Simulation summary

When ZrTiN2 [R-3m] is calculated with PBEsol, the V/N is 11 Å^3/atom. When Cd2Hg3MgSe6 [P3m1] is calculated with PBEsol, the V/N is 28 Å^3/atom.